Crystal; Symmetry; Theory; ΔH_f [eV/atom]; lab value
Ti2CoAl; I4/mmm; r2SCAN; -0.40; -
MoO2; P-421m; r2SCAN; -2.08; MoO2 (monoclinic, P21/c): formation enthalpy = -587.9 kJ/mol (298 K)
CsHgN; C2/m; r2SCAN+rVV10; -0.23; -
AuCu3-type LuPt3; -; PBE0; -1.16; -
SrLaGa; Cmcm; r2SCAN; -0.43; -
L10 TiRh; -; r2SCANh; -0.87; TiRh (phase not stated): formation enthalpy = -143 kJ/mol (calorimetry at 1400 K, high-temperature mixing calorimetry)
C1b MnNiSb; -; revTPSS; -0.20; -
Na4UPu3S8; R-3m; r2SCAN; -1.91; -